Simulation summary

Within hybrid DFT (HSE06), La on Al's site next to interstitial O in alpha-Al2O3 (R-3c) (charge +2, spin 1, about C1 symmetry, nucleus: O with 3 Al at 1.85 to 1.95 Å and 1 La at 2.54 Å, 6.03 Å from the atom with the most spin) is found to have a net p spin on the atom (in its PAW sphere) of 0.052 electrons. Within HSE06 on r²SCAN geometries, a Ga atom (bonded to 4 O; 3.35 Å from the defect) (the lower in coupling of 2 such) at interstitial H (charge -1; as H on metal; nearest metals Ga at 1.8 Å, In at 1.9 Å, Ga at 3.1 Å, Ga at 3.3 Å and Ga at 3.3 Å) in amorphous In-Ga-Zn-O (In:Ga:Zn = 1:3:2) (remark: such values missed their lab check; a learned potential made the glass; usually not the lowest form at this charge; includes a lasting rearrangement of the glass) is found to have a quadrupole coupling C_Q of ⁷¹Ga of -16.5 MHz. Within HISS, the Mg–F complex (Mg_Si–F_O) in quartz (silicon(IV) oxide) (P3₂21) (net spin 0 μB at charge +1 and 1 μB at charge 0) (remark: it has rearranged away from the named sites; a lower electronic state was found; such values missed their lab check) is found to have a relaxation energy (charge +1, from the geometry of charge 0) of 3.50 eV and a relaxation energy (charge 0, from the geometry of charge +1) of 6.17 eV. Within r²SCAN ΔSCF on r²SCAN+rVV10 geometries, an O atom (in C8H19O3Ti; bonded to C and Ti; one of 2 alike) of the adsorbed product of the step O-Ti(OtBu)3* + H2O → O-Ti(OH)(OtBu)2* + tBuOH (earlier: Ti(OtBu)4 binds at O-H and loses OtBu as tBuOH) on hydroxylated anatase TiO2(001), with 4.7 terminal OH per nm² (coverage 0.78 per nm²) (remark: its lab check passed, but had no case like this; the real surface's full reconstruction is left out; the product may have lower forms) is found to have a core-level O 1s binding energy (from the vacuum level of the adsorbate-free surface, calibrated to one measured line) of 536.52 eV, a core-level O 1s binding-energy shift (relative to the substrate's own line) of 0.87 eV, an initial-state part of the O 1s shift (relative to the substrate's own line) of 0.04 eV and a final-state (screening) part of the O 1s shift (relative to the substrate's own line) of 0.83 eV. Within PBEsol at r²SCAN's lattice, P on S's site in zinc-blende ZnS (F-43m) (charge +3, C1 symmetry, local vibrational mode: the 3rd highest of 4 found about its light atoms, mostly of atoms other than the defect's P, in a phonon gap) (remark: its lab check passed, but had no case like this; the defect has a further local mode, which wasn't calculated; the cell may be too small) is found to have a harmonic wavenumber (64-site cell, one k-point) of 261 cm-1. The band of the symmetric C-H stretch of CH3 bonded to Ga (mixed with the symmetric C-H stretch of CH3 bonded to Si; 2 modes per cell) at the reacting site after the step Ga(CH3)3(g) → Ga(CH3)2* + CH3* (at two bonded surface atoms (bare Si and bare Si)) on Si(110) slab with H atoms on the remaining surface sites (1.3 nm² cell) was studied in r²SCAN+rVV10 (remark: the product may have lower forms), where its harmonic wavenumber (intensity-weighted mean) equals 3012 cm-1, its anharmonic wavenumber (Morse estimate) equals 2884 cm-1 and its harmonic wavenumber with D in place of H equals 2160 cm-1. Within r²SCAN+rVV10, the etch step (*Ge)3GeCl + F(g) → (*Ge)2GeClF + *Ge• (F• breaking the Ge-Ge back bond) on slab of Ge(111) whose top-layer atoms are each capped with one Cl (1.25 nm² cell) is found to have a length of the new Ge-F bond in the product of 1.78 Å. Within ωB97M-V/SMD//B3LYP-D4, H₂O₂/F⁻ oxidation of the Si-Si bond in the silicon cluster model SiH₂F-SiH₃, in water (3 further explicit waters, etchant at 1 mol/L, its parts already together, multistep oxidation) (remark: this method missed its lab check; the change with temperature is unreliable) is found to have a Gibbs energy barrier at 80 °C (largest rise from the reactants or any minimum reached first, even off the path) of 61.3 kJ/mol and a log10 of the Eyring rate per bond in s⁻¹ (80 °C, 1 mol/L of preassociated etchant) of 3.8.